## MnFePd3Ni3 [#12]
SevenNet-0 (machine-learned potential) results
formation energy: -0.06 eV per atom

## Fe2BiSbO8 [#71]
HLE17 results
calculated band gap: 0.85 eV

## Y5O7 [#12], ε_[010] = +1.5%, uniaxial
hybrid DFT (HSE06) results
calculated band gap: 0.00 eV

## K6AsBi [#187], (10-10)-plane biaxial strain: -0.5%
WC results
volume: 40.0 Å³ per atom